First-principles data

Calculations on CeAsO (I4/mmm) with DFT-r2SCAN yield a formation energy of -2.5 eV/atom.

With DFT-r2SCAN, we obtain for a neutral Cu vacancy in CuAlTeS (Cc) (Cu-rich) an E_f of 0.3 eV.